Simulation summary

hexagonal GaN, scandium-nitrogen pair (Sc_{Ga}–N_{i}), q = +1, S = 1, approx. Cs point group by PBEsol on HSE06 geometries → total gallium spin population 0.17 electrons, total nitrogen spin population 1.75 electrons, total scandium spin population 0.08 electrons
monoclinic Ga2O3, platinum atom occupying a gallium lattice site, S = 1/2 center of charge 0 and roughly C1 symmetry, on the Ga site coordinated by 6 O at 2.00 Å on average by r2SCAN on HSE06 geometries → total gallium spin population 0.01 electrons, total oxygen spin population 0.38 electrons, total platinum spin population 0.61 electrons